Calculated properties

crystal & case & theory & remark & activation barrier for a jump into an adjacent vacant Zr site [eV] \\
\hline
Pd on Zr's site in amorphous ZrB2 & mean over sites & PBEsol on r2SCAN geometries & not checked against measurements; a learned potential made the glass; some hops end in hardly any well; sites were chosen for an easy hop of the host's atom & 0.83 \\